Simulation summary

Task: estimate the PBEsol on HSE06 geometries result for a V_Al-S_N pair in AlN (charge -1, spin 1/2, about C1 symmetry, nucleus: N with 3 Al at 1.87 to 1.89 Å, with the most spin).
Answer: isotropic ¹⁴N hfcc 21.0 MHz, ¹⁴N dipolar HFCC A_dip (A∥ = A_iso + 2A_dip) 30.2 MHz, ¹⁴N nuclear quadrupole coupling constant 4.19 MHz and spin-up minus spin-down electron count in the atom's Voronoi cell 0.663 electrons

Q: What does HSE06 ΔSCF on r2SCAN+rVV10 geometries give for an F atom (bonded to Hf of the surface) of reacted SF4 (split into F3S (on O) and F (on Hf)) on hydroxyl-covered monoclinic HfO2(-111) with OH densities of 2.3 nm⁻² (terminal) and 2.3 nm⁻² (bridging) (coverage 0.76 per nm²) (remark: not checked against measurements; other products may be lower)?
A: The F 1s binding energy shift with respect to the mean F bonded to S in the free SF4 molecule (4 atoms) is -5.18 eV.

Task: estimate the PBE0-D3(BJ)//ωB97X-D3(BJ) result for the gas-phase dissociative electron attachment e⁻ + TiH(vinyl)3 → TiH(vinyl)2 + C2H3⁻ (remark: not checked against measurements).
Answer: minimum energy thermochemically required for the reaction at 0 K 2.21 eV

Q: What does TASK on r2SCAN+rVV10 geometries give for silicon-doped 2H-WS2 (P63/mmc) at a doping level of 7.7×10²⁰ atoms/cm³ (2.08% S-site substitution) (bulk layered crystal, periodic array of neutral dopants, at the undoped r2SCAN+rVV10 lattice, no spin-orbit coupling) (remark: not checked against measurements; the valence band edge is ill-defined)?
A: The calculated mean height above the valence band edge of the impurity band in the forbidden gap is 0.19 eV, the calculated low-energy edge of the impurity band in the forbidden gap, measured from the VB top is 0.11 eV, the calculated energy above the VBM of the top of the impurity band in the bandgap is 0.39 eV, the in-gap impurity band (IB) occupancy is 0.0 %, the Si character of the in-gap impurity band is 23 % and the fraction of the in-gap impurity band localized on the nearest neighbors of Si is 22 %.

Q: What does LAK on r2SCAN geometries give for R3m-structured InGaZnO₄ with 7.7×10²⁰ Pb atoms per cubic centimeter in place of 6.25% of its In atoms (crystal with separate Ga and Zn layers, neutral dopants in a periodic supercell, undoped r2SCAN lattice parameters, without SOC) (remark: not checked against measurements; its carriers are neither clearly free nor bound)?
A: The mean energy of the minority-spin Pb s level in the conduction band (above the valence band edge) is 2.09 eV, the bottom of the minority-spin Pb s level in the conduction band (above the valence band edge) is 1.98 eV, the top of the minority-spin Pb s level in the conduction band (above the valence band edge) is 2.17 eV, the filling of the minority-spin Pb s level in the conduction band is 0.0 % and the share on Pb of the minority-spin Pb s level in the conduction band is 32 %.

Q: What does harmonic transition-state theory on RPBE//rev-vdW-DF2 give for dissociation of adsorbed SiCl2N(CH3)2 into adsorbed N(CH3)2 and SiCl2 on the (110) surface of tetragonal MoSi2, Mo/Si-terminated?
A: The log10(k1/s⁻¹), forward step, T = 200 °C is 3.2, the log10(k1/s⁻¹), forward step, T = 300 °C is 5.0, the log10(k1/s⁻¹), forward step, T = 400 °C is 6.2 and the log₁₀(k_−1/s⁻¹), reverse step, per site with θ = 1 for each reacting adsorbate, T = 300 °C is 5.3.

Task: estimate the rev-vdW-DF2 result for CH3CH2I adsorbed on Ir(111) precovered with 3.1 acac per nm² (1.61 nm² cell, acac: acetylacetonate) (remark: the layer has a lower arrangement that the search missed; the search may have missed a lower arrangement of the layer).
Answer: net adsorbate charge (Bader partitioning of the electron density) 0.01 e, ΔWF on adsorption 0.15 eV and maximum harmonic vibrational wavenumber of the adsorbate 3075 cm^-1

Task: estimate the HSE06 result for the Si vacancy (V_Si) near the SiO2/4H-SiC(11-20) interface (0.7 Å into the 4H-SiC from interface 2, at a site bonded to 3 C + 1 O) (remark: one site in one model; a metastable level; the defect moves or rebonds away from this site; includes a wider rearrangement of the stack; its rebonding leaves an atom further out short of a bond; a broken-symmetry spin state; this method missed its lab check).
Answer: thermodynamic transition level ε(0/-1) relative to the valence band maximum of amorphous SiO2 3.79 eV and trap depth below the conduction band of amorphous SiO2, 0/-1 transition 3.69 eV